| formula | symmetry | case | theory | remark | result |
|---|---|---|---|---|---|
| ordered W0.5Mo0.5S1.5Se0.5 | #10 | free-standing 2D crystal, layer count 1 | LAK | - | hole effective mass (harmonic mean over directions) 0.487 m_e |
| LuAlH4F2 | #139 | - | r2SCAN meta-GGA | doubtful | hole effective mass (harmonic mean over directions) 0.699 m_e |
| ordered NaSe0.75S0.25 | #156 | - | DFT (PBEsol) | doubtful | hole effective mass (harmonic mean over directions) 0.548 m_e |
| YCuSnS3 | Ama2 | - | DFT (PBEsol) | - | hole effective mass (harmonic mean over directions) 0.655 m_e; median of the energy distribution of optical transitions 3.806 eV |
| Ba6Al3InO12 | Amm2 | - | r2SCAN meta-GGA | - | hole effective mass (harmonic mean over directions) 1.370 m_e |
| ordered In0.5Ga0.5SeTe | #1 | - | r²SCAN+rVV10+SOC | - | hole effective mass (harmonic mean over directions) 0.406 m_e |
| ordered Pb3SnTe0.5S1.5Se2 | #8 | - | r2SCAN meta-GGA | doubtful | hole effective mass (harmonic mean over directions) 0.165 m_e |
| KAgHfS3 | #63 | - | DFT (PBEsol) | doubtful | hole effective mass (harmonic mean over directions) 0.536 m_e |
| Bi4Sb2S2Te7 | #1 | - | r²SCAN+D3(BJ) | - | hole effective mass (harmonic mean over directions) 0.164 m_e |
| Pb2ClF5 | #107 | - | MGGAC | - | hole effective mass (harmonic mean over directions) 0.884 m_e |
| Mo3S2Se3Te | Cm | - | rev-vdW-DF2 | - | hole effective mass (harmonic mean over directions) 0.955 m_e |
| ZrS2 (zirconium disulfide) | #166 | - | MS2 | - | hole effective mass (harmonic mean over directions) 0.958 m_e |
| Li3Hg2In3S8 | #81 | - | HISS | - | hole effective mass (harmonic mean over directions) 0.590 m_e |
| Ga2Te5 (digallium pentatelluride) | #36 | free-standing 2D crystal, layer count 1 | r²SCAN+D3(BJ) | doubtful | hole effective mass (harmonic mean over directions) 0.475 m_e |
| CaGeSeO6 | #149 | - | DFT (PBEsol) | doubtful | hole effective mass (harmonic mean over directions) 5.513 m_e |
| Hg2SrZnO4 | #10 | - | HSE06 hybrid DFT | doubtful | hole effective mass (harmonic mean over directions) 1.208 m_e |
| SnTiO3 | #11 | - | MS1 | - | hole effective mass (harmonic mean over directions) 1.443 m_e |
| ordered Rb0.5K0.5ZnP | #164 | - | PBEsol+D3 | - | hole effective mass (harmonic mean over directions) 0.177 m_e |
| AsSe2 | C2/m | - | rVV10 | - | hole effective mass (harmonic mean over directions) 0.381 m_e |
| SnGeHf2Br12 | C2/m | - | r²SCAN+rVV10 | doubtful | hole effective mass (harmonic mean over directions) 0.480 m_e |
| Zn3Al2Te6 | #146 | - | DFT-LDA | - | hole effective mass (harmonic mean over directions) 0.607 m_e |
| Mg2Pb3Se3S2 | #44 | - | DFT (PBEsol) | - | hole effective mass (harmonic mean over directions) 0.292 m_e; median of the energy distribution of optical transitions 3.178 eV |
| AgZnCdAlS4 | #82 | - | HSE06 hybrid DFT | - | hole effective mass (harmonic mean over directions) 0.706 m_e; formation energy referenced to the I-42m phases of AgZn2AlS4 and AgCd2AlS4 -1.803 meV atom⁻¹ |
| Li6VSbO8 | #3 | - | DFT-LDA | doubtful | hole effective mass (harmonic mean over directions) 1.747 m_e |
| Rb8Na4BiAs3 | Imm2 | - | r2SCAN meta-GGA | doubtful | hole effective mass (harmonic mean over directions) 0.676 m_e |
| PbZrO3 (lead zirconate) | #148 | - | DFT-LDA | - | hole effective mass (harmonic mean over directions) 0.815 m_e |
| rhombohedral indium monoselenide | - | free-standing 2D crystal, layer count 1 | r²SCAN+D3(BJ) | - | hole effective mass (harmonic mean over directions) 4.078 m_e |
| ordered Hg0.25Zn0.75S0.75Se0.25 | #160 | - | BEEF-vdW | - | hole effective mass (harmonic mean over directions) 0.324 m_e |
| Ag4Ta3NbO12 | Im-3m | - | r²SCAN+rVV10 | - | hole effective mass (harmonic mean over directions) 1.584 m_e |
| ZrSnSSe3 | #6 | free-standing 2D crystal, 2-layer stack | DFT-LDA | - | hole effective mass (harmonic mean over directions) 0.257 m_e |
| Ga2SiS | #122 | - | DFT (PBEsol) | doubtful | hole effective mass (harmonic mean over directions) 0.415 m_e |
| ordered Mg2Al0.5Ga1.5S5 | #8 | - | rev-vdW-DF2 | - | hole effective mass (harmonic mean over directions) 0.797 m_e; formation energy referenced to the P-3m1 phases of Mg2Ga2S5 and Mg2Al2S5 0.219 meV atom⁻¹ |